crystal & method & remark & reaction energy E_rxn, non-interacting separate adsorbates [eV] \\
\hline
AlH2–N(CH3)2 bond cleavage in adsorbed AlH2(N(CH3)2), leaving AlH2* and N(CH3)2*, on the Al/Ru-terminated (110) surface of RuAl & optB88-vdW//rev-vdW-DF2 & this method puts whole depositions too far uphill & 0.88 \\